First-principles data

Crystal & Space group & System & Functional & Remark & Result \\
\hline
Mg3TlInGa3 & C2, No. 5 & - & DFT (PBEsol) & - & density of states within about 0.4 eV of the Fermi level 0.384 states/eV per atom; energy of mixing from Mg3In2Ga3 and Mg3Tl2Ga3 in the Immm structure 3.549 meV/atom \\
ScRh4Ga3 & R-3m, No. 166 & neutral scandium antisite on the rhodium site (14-fold site), periodic cell with 32 atoms & HSE06 hybrid DFT & - & density of states within about 0.4 eV of the Fermi level 0.269 states/eV per atom \\
CaAg2In5 & Immm, No. 71 & - & DFT-LDA & - & density of states within about 0.4 eV of the Fermi level 0.325 states/eV per atom \\
Sc2Hf2Zr & R-3m, No. 166 & neutral interstitial hafnium, periodic cell with 35 atoms & vdW-DF2 & doubtful: a label or description may not fit the structure that was computed & density of states within about 0.4 eV of the Fermi level 1.423 states/eV per atom \\
BaPtZn & P6_3/mmc, No. 194 & rubidium substituting for barium, substitution level 1/8 & DFT (PBEsol) & doubtful & density of states within about 0.4 eV of the Fermi level 0.343 states/eV per atom \\
In3B3P5As & P3m1, No. 156 & silicon substituting for boron (next to 3 As and 1 P), substitution level 1/9 & r²SCAN-L & - & density of states within about 0.4 eV of the Fermi level 0.101 states/eV per atom \\
Sr6RhPt & P-31c, No. 163 & neutral rhodium vacancy defect, periodic cell with 32 atoms & DFT (PBEsol) & - & density of states within about 0.4 eV of the Fermi level 0.668 states/eV per atom \\
PdAu3Al & C2/m, No. 12 & neutral palladium antisite on the gold site (next to 1 Al, 7 Au and 4 Pd), periodic cell with 30 atoms & DFT (PBEsol) & - & density of states within about 0.4 eV of the Fermi level 0.322 states/eV per atom \\
In5Ga2Sn4 & C2/m, No. 12 & lead substituting for tin (8-fold site), substitution level 1/12 & r2SCAN meta-GGA & doubtful & density of states within about 0.4 eV of the Fermi level 0.434 states/eV per atom \\
Hf3Zr3VBi2 & P31m, No. 157 & - & DFT-LDA & - & density of states within about 0.4 eV of the Fermi level 0.847 states/eV per atom \\
Sr2Fe2OSe2F2 & I4/mmm, No. 139 & neutral strontium vacancy defect, periodic cell with 36 atoms & r²SCAN+rVV10 & - & density of states within about 0.4 eV of the Fermi level 0.228 states/eV per atom; spin polarisation near the Fermi level -86.01 %; net spin moment of the cell 34 μB; largest spin moment on one atom 3.581 μB \\
NbNi2 & P6_3/mmc, No. 194 & neutral nickel vacancy defect (site 1 of 2), periodic cell with 36 atoms & HSE06 hybrid DFT & - & density of states within about 0.4 eV of the Fermi level 0.944 states/eV per atom \\